Calculations on the Sc-Zn compound ScZn3 (space group Pm-3m) with LDA yield a density of states within about 0.2 eV of the Fermi level of 0.824 states/eV per atom and a mean Fermi velocity of 4.854 10⁵ m/s.